{"compound": "GaSb (gallium(III) antimonide)", "system": "point defect Y_Ga", "method": "r2SCAN+rVV10", "Y–Sb nearest-neighbour bond length for charge 0 [Å]": 2.93, "off-center displacement of Y (charge state 0) [Å]": 2.27}